ordered Cd0.75Hg0.25Te (Pmm2, orthorhombic); HSE06; lattice constant a 4.643 angstrom; lattice constant b 9.281 angstrom; length of lattice vector c 6.560 angstrom; density 6.157 g/cm^3; average nearest-neighbor distance 2.841 angstrom
Ta12Cu3Ni (I4/mmm, tetragonal); HSE12s; DOS near EF (about ±0.4 eV) 0.722 states/eV per atom